DFT results

amorphous HfO₂ bearing 6.7 fluorine atoms per square nanometer, Cl atom (bonded to Zr, and to Hf of the surface; one of 2 alike) of intact adsorbed ZrCl4, coverage 0.84 per nm² by HSE06 ΔSCF on r2SCAN+rVV10 geometries (remark: not checked against measurements; one small patch, and a learned potential made the glass; the surface is metastable, as it has a lower form; a bond of the surface opens) -> core-level Cl 2p3/2 binding-energy shift (relative to Cl bonded to Zr in gaseous ZrCl4) -1.07 eV
clean (1̄11)-oriented monoclinic ZrO₂ surface, Cl atom (in CH3Cl2Si; bonded to Si, and to Zr of the surface; one of 2 alike) of reacted SiMeCl3 (split into CH3Cl2Si (on O and Zr) and Cl (on Zr)), coverage 0.75 per nm² by PBEsol ΔSCF on r2SCAN+rVV10 geometries (remark: not checked against measurements; other products may be lower) -> core-level Cl 2p3/2 binding-energy shift (relative to Cl bonded to Si in gaseous SiMeCl3) -0.93 eV
Si0.5Ge0.5(100)-(2×1), with one Cl on each dimer atom, Cl atom (in CH3AlCl; bonded to Al) of reacted AlMe2Cl (split into CH3AlCl2 (with Cl from the slab, on Cl) and CH3 (on Si)), coverage 0.82 per nm² by PBEsol ΔSCF on r2SCAN+rVV10 geometries (remark: not checked against measurements; one random arrangement of the alloy; other products may be lower) -> core-level Cl 2p3/2 binding-energy shift (relative to Cl bonded to Al in gaseous AlMe2Cl) -1.16 eV
fluorinated β-phase Ga₂O₃(010) with terminal and bridging F densities of 2.9 and 8.7 per nm², Cl atom (bonded to 2 Ga of the surface) of reacted HfCl4 (split into Cl3Hf (on F and Ga) and Cl (on Ga)), coverage 0.73 per nm² by PBEsol ΔSCF on r2SCAN+rVV10 geometries (remark: not checked against measurements; the surface is metastable, as it has a lower form; other products may be lower) -> core-level Cl 2p3/2 binding-energy shift (relative to Cl bonded to Hf in gaseous HfCl4) -0.20 eV
bare Ru(0001), Cl atom (in Cl4W; bonded to W) of reacted WCl6 (split into Cl4W (on Ru) and 2 × Cl (on Ru)), coverage 0.99 per nm² by PBEsol ΔSCF on r2SCAN+rVV10 geometries (remark: not checked against measurements; other products may be lower) -> core-level Cl 2p3/2 binding-energy shift (relative to Cl bonded to W in gaseous WCl6, after adding the adsorbate-free surface's work function) -2.32 eV
bare wurtzite ZnO(10-10), Cl atom (bonded to 2 Zn of the surface; Cl-surface Zn 2.20 to 2.52 Å) of the adsorbed product of the step TiCl3* → TiCl2* + Cl* (earlier: TiCl4 dissociates at its bond to Cl), coverage 0.75 per nm² by PBEsol ΔSCF on r2SCAN+rVV10 geometries (remark: not checked against measurements; the product may have lower forms) -> core-level Cl 2p3/2 binding-energy shift (relative to Cl bonded to Ti in gaseous TiCl4) -2.11 eV
bare (100)-oriented germanium surface with asymmetric dimers in a primitive (2×2) pattern, Cl atom (bonded to Zr; one of 3 alike) of intact adsorbed ZrCl4, coverage 0.78 per nm² by r2SCAN ΔSCF on r2SCAN+rVV10 geometries (remark: not checked against measurements) -> core-level Cl 2p3/2 binding-energy shift (relative to Cl bonded to Zr in gaseous ZrCl4) -2.78 eV, initial-state part of the Cl 2p3/2 shift (relative to Cl bonded to Zr in gaseous ZrCl4) -0.79 eV, final-state (screening) part of the Cl 2p3/2 shift (relative to Cl bonded to Zr in gaseous ZrCl4) -1.99 eV
bixbyite-phase Y₂O₃(111) after hydroxylation, with 3.1 OH/nm² in bridging positions, Cl atom (bonded to 2 Y of the surface) of reacted MoO2Cl2 (split into ClMoO2 (on O and Y) and Cl (on Y)), coverage 0.52 per nm² by HSE06 ΔSCF on r2SCAN+rVV10 geometries (remark: not checked against measurements; other products may be lower) -> core-level Cl 2p3/2 binding-energy shift (relative to Cl bonded to Mo in gaseous MoO2Cl2) -4.79 eV